First-principles data

Formula & Space group & System & Method & Remark & Computed energy band gap [eV] & measured \\
\hline
hexagonal K$_3$Bi(0001) surface & P6$_3$/mmc, hexagonal & 16.3 Å film & DFT (PBEsol) & - & 0.25 & - \\
Zr$_3$CoGe$_2$(001) surface & Pnma, orthorhombic & 10.4 Å film & HSE12 & - & 0.00 & - \\
Ag5Al & P-3m1 & (10-10) surface, 10.0 Å film & rev-vdW-DF2 & - & 0.00 & - \\
AlGaBi2O8 & Immm & - & DFT (r2SCAN) & doubtful: the gap is so narrow that the bands may be crossed or inverted & 0.10 & - \\
HfZrS2Se2 & P21/m & - & HSE06+D3 & - & 1.35 & - \\
Mo4Rh5Zn & P4/mmm & (110) surface, 5.8 Å film & DFT (r2SCAN) & - & 0.00 & - \\
W$_3$Mo$_3$Al$_2$ & R32, rhombohedral & - & HISS & - & 0.00 & - \\
HfSTe & P2/m, monoclinic & sheet, 4 layers & r2SCAN+D3(BJ) & - & 0.00 & - \\
Na$_5$BrI$_4$(100) surface & I4/mmm, tetragonal & 9.0 Å film & hybrid DFT (HSE06) & - & 4.15 & - \\
Au$_2$Bi$_3$(0001) surface & P6$_3$/mmc, hexagonal & 13.3 Å film & rMGGAC & - & 0.00 & - \\
ordered Cs₀.₅Rb₀.₅GdSe₂ & P2/m, #10 & - & HISS & - & 2.78 & - \\
TiNi$_4$Al$_5$(110) surface & P4/mmm, tetragonal & 6.0 Å film & DFT (r2SCAN) & - & 0.00 & - \\
LaPt$_3$Sb & I4mm, tetragonal & - & HSE12s & - & 0.00 & - \\
RbMgAgTe$_2$ & - & (100) film, about 9 Å thick & hybrid DFT (HSE06) & - & 2.20 & - \\
AgInSe2 & Pna21 & (010) surface, 8.5 Å film & TASK & - & 1.90 & bulk AgInSe2 (chalcopyrite, I-42d): band gap = 1.24 eV (direct) \\
InGeTe$_2$(11$\bar{2}$0) surface & R$\bar{3}$m, rhombohedral & 8.5 Å film & DFT-LDA & - & 0.00 & - \\